Computed values

When InGa2Te3 in C2/m is calculated with HSE06, the band gap of a free layer in HSE06 is 1.97 eV.
We ran HSE06 on Ga2SeS in P-3m1 and found that its band gap of a free layer in HSE06 is 3.14 eV.
When ordered GeSe₀.₅S₀.₅ in Pmc2₁ is calculated with the single-layer tool (HSE06, on r2SCAN+D4's structure), the band gap of a free layer in HSE06 is 2.26 eV.
When β-InSe is calculated with the single-layer tool (HSE06, on r2SCAN+rVV10's structure), the band gap of a free layer in HSE06 is 2.44 eV.
We ran the single-layer tool (HSE06, on r2SCAN+D4's structure) on molybdenite (MoS₂) in P6₃/mmc and found that its band gap of a free layer in HSE06 is 2.14 eV.
We ran the single-layer tool (HSE06, on r2SCAN+rVV10's structure) on In2 Mg2 Se5 in P-3m1 and found that its band gap of a free layer in HSE06 is 1.78 eV.